{"compound": "dissociative attachment process e + SiCl₃(NCO) → Cl⁻ + SiCl₂(NCO) in the gas phase", "method": "CCSD(T)//ωB97X-D3(BJ)", "remark": "not checked against measurements", "thermochemical threshold energy at 0 K [eV]": 1.25}
{"compound": "the gas-phase dissociative ionization e⁻ + Rh(acac)2 → Rh(acac)⁺ + acac + 2 e⁻", "system": "acac: acetylacetonato", "method": "PBE0-D3(BJ)//ωB97X-D3(BJ)", "remark": "not checked against measurements", "thermochemical threshold energy at 0 K [eV]": 10.85}
{"compound": "the gas-phase dissociative electron attachment e⁻ + BH2(OiPr) → BH(OiPr)⁻ + H", "method": "ωB97M-V//ωB97X-D3(BJ)", "remark": "not checked against measurements", "thermochemical threshold energy at 0 K [eV]": 4.30}
{"compound": "gas-phase dissociative electron attachment e⁻ + SnCl2(PMe3) → SnCl(PMe3)⁻ (as loosely held pieces) + Cl", "method": "B2GP-PLYP-D3(BJ)//ωB97X-D3(BJ)", "remark": "not checked against measurements; a ground state's spin is unsure", "thermochemical threshold energy at 0 K [eV]": 3.50}
{"compound": "the gas-phase dissociative ionization e⁻ + SiCl(OMe)2 → Si(OMe)2⁺ + Cl + 2 e⁻", "method": "PBE0-D3(BJ)//ωB97X-D3(BJ)", "remark": "not checked against measurements", "thermochemical threshold energy at 0 K [eV]": 11.31}
{"compound": "gas-phase dissociative electron attachment e⁻ + SiHMeCl → SiHMe⁻ + Cl", "method": "ωB97M-V//ωB97X-D3(BJ)", "remark": "not checked against measurements", "thermochemical threshold energy at 0 K [eV]": 3.06}
{"compound": "gas-phase electron-impact dissociative ionization e + CrOCl₃ → CrCl₃⁺ + O + 2e", "method": "CCSD(T)//ωB97X-D3(BJ)", "remark": "not checked against measurements; some of this molecule's thresholds have a large triples correction", "thermochemical threshold energy at 0 K [eV]": 14.48}
{"compound": "dissociative electron capture by gaseous Zr(SiH₃)Cl₃ to give Zr(SiH₃)Cl₂⁻ and atomic chlorine", "method": "PBE0-D3(BJ)//ωB97X-D3(BJ)", "remark": "not checked against measurements", "thermochemical threshold energy at 0 K [eV]": 3.29}
{"compound": "gas-phase electron-impact dissociative ionization ScCl₃(OH₂) + e⁻ → H₂O⁺ + ScCl₃ + 2e⁻", "method": "CCSD(T)//ωB97X-D3(BJ)", "remark": "not checked against measurements", "thermochemical threshold energy at 0 K [eV]": 13.85}
{"compound": "dissociative electron ionization of gaseous Ni(OAc) to rearranged OAc⁺ + Ni + 2e⁻", "method": "B2GP-PLYP-D3(BJ)//ωB97X-D3(BJ)", "remark": "not checked against measurements", "thermochemical threshold energy at 0 K [eV]": 11.59}
{"compound": "gas-phase dissociative electron attachment e⁻ + Mo(MeCp)(CO)(NO) → Mo(CO)(NO) + MeCp⁻", "method": "B2GP-PLYP-D3(BJ)//ωB97X-D3(BJ)", "remark": "not checked against measurements; the double hybrid and the other functionals disagree; a ground state's spin is unsure; spin-contaminated", "thermochemical threshold energy at 0 K [eV]": 3.99}
{"compound": "gas-phase ion-pair formation e⁻ + GaMe3(NHMe2) → GaMe2(NHMe2)⁺ + CH3⁻ + e⁻", "method": "r2SCAN-D4//ωB97X-D3(BJ)", "remark": "not checked against measurements", "thermochemical threshold energy at 0 K [eV]": 8.04}
{"compound": "gas-phase dissociative electron attachment e⁻ + VCl3(NMe2) → VCl2(NMe2)⁻ + Cl", "method": "r2SCAN-D4//ωB97X-D3(BJ)", "remark": "not checked against measurements", "thermochemical threshold energy at 0 K [eV]": 2.18}
{"compound": "gas-phase dissociative ionization e⁻ + c-C3F6 → C3F5 (SMILES F[C]1C(F)(F)C1(F)F) + F⁺ + 2 e⁻", "system": "parent molecule: hexafluorocyclopropane", "method": "r2SCAN-D4//ωB97X-D3(BJ)", "thermochemical threshold energy at 0 K [eV]": 22.34}
{"compound": "the gas-phase ion-pair formation e⁻ + GaCl2(NH2) → GaCl(NH2)⁺ + Cl⁻ + e⁻", "method": "PBE0-D3(BJ)//ωB97X-D3(BJ)", "remark": "not checked against measurements", "thermochemical threshold energy at 0 K [eV]": 8.23}
{"compound": "gas-phase dissociative ionization e⁻ + SiH2Me → SiHMe⁺ + H + 2 e⁻", "method": "r2SCAN-D4//ωB97X-D3(BJ)", "remark": "not checked against measurements", "thermochemical threshold energy at 0 K [eV]": 11.21}
{"compound": "process e⁻ + SiH₂(AsH₃) → SiH₂⁻ + AsH₃ (DEA, gas phase)", "method": "CCSD(T)//ωB97X-D3(BJ)", "remark": "not checked against measurements", "thermochemical threshold energy at 0 K [eV]": -0.34}
{"compound": "gas-phase dissociative ionization e⁻ + CrCp2 → CrCp⁺ + Cp + 2 e⁻", "method": "ωB97M-V//ωB97X-D3(BJ)", "remark": "not checked against measurements", "thermochemical threshold energy at 0 K [eV]": 10.08}
{"compound": "process e⁻ + Fe(C₂H₄)(CO)₃ → Fe(CO)₃⁻ + C₂H₄ (DEA, gas phase)", "method": "PBE0-D3(BJ)//ωB97X-D3(BJ)", "remark": "not checked against measurements; a ground state's spin is unsure", "thermochemical threshold energy at 0 K [eV]": -0.40}
{"compound": "the gas-phase ion-pair formation e⁻ + Cu(acac)(SMe2) → Cu(SMe2)⁺ + acac⁻ + e⁻", "system": "acac: acetylacetonato", "method": "PBE0-D3(BJ)//ωB97X-D3(BJ)", "remark": "not checked against measurements", "thermochemical threshold energy at 0 K [eV]": 7.02}
{"compound": "dissociative electron capture by gaseous IrOBr₃ to give IrOBr₂⁻ and atomic bromine", "method": "PBE0-D3(BJ)//ωB97X-D3(BJ)", "remark": "not checked against measurements", "thermochemical threshold energy at 0 K [eV]": -1.00}
{"compound": "the gas-phase dissociative ionization e⁻ + TiCl(NMe2) → Ti(NMe2) + Cl⁺ + 2 e⁻", "method": "B2GP-PLYP-D3(BJ)//ωB97X-D3(BJ)", "remark": "not checked against measurements; a ground state's spin is unsure", "thermochemical threshold energy at 0 K [eV]": 18.06}
{"compound": "gas-phase electron-impact dissociative ionization e + MoSCl₃ → MoSCl₂⁺ + Cl + 2e", "method": "B2GP-PLYP-D3(BJ)//ωB97X-D3(BJ)", "remark": "not checked against measurements; spin-contaminated", "thermochemical threshold energy at 0 K [eV]": 12.24}
{"compound": "gas-phase dissociative electron attachment e⁻ + ZnEt(CF3) → ZnEt⁻ + CF3", "method": "B2GP-PLYP-D3(BJ)//ωB97X-D3(BJ)", "remark": "not checked against measurements", "thermochemical threshold energy at 0 K [eV]": 2.36}